crystal & system & functional & remark & result \\
\hline
amorphous HfO$_{2}$ with 6.7×10¹⁴ OH/cm² & tetrakis(ethylmethylamido)hafnium adsorbed on a full inhibitor layer of ethanol (bound by EtOH + OH* → C2H5O* + H2O; 5.9 per nm²), A = 1.19 nm², P = 10 Pa & transition-state theory on HSE06-D3(BJ)//r²SCAN+rVV10 & not checked against measurements; crowded by its periodic images; one patch of a glass that a learned potential made; with estimated vibrations & log10 of the equilibrium fractional coverage by the intact molecule, ignoring reactions (250 °C) -7.6 \\
alpha-cristobalite SiO$_{2}$(101) with 4.9 surface NH$_{2}$ sites/nm² & reaction N-H* + Hf(NEtMe)4 → N-Hf(NEtMe)3* + HNEtMe (Hf(NEtMe)4 = tetrakis(ethylmethylamido)hafnium), 1.63 nm² periodic slab model & rev-vdW-DF2//r²SCAN+rVV10 & r2SCAN+rVV10 missed its lab check on barriers; the slab has a lower form; the surface is metastable, as it has a lower form & activation barrier (from the adsorbed state) 0.40 eV; transition-state energy (relative to the separated reactants) -0.32 eV \\